1. Ti2GeN [P63/mmc]: DFT-r2SCAN plasma energy 5.2 eV, root mean square Fermi speed 0.52 ×10⁶ m/s, states of both spins at Fermi level 0.48 per eV per atom, electron phonon coupling lambda 0.46, transport electron phonon coupling 0.52, phonon energy below which half of the transport coupling lies 28 meV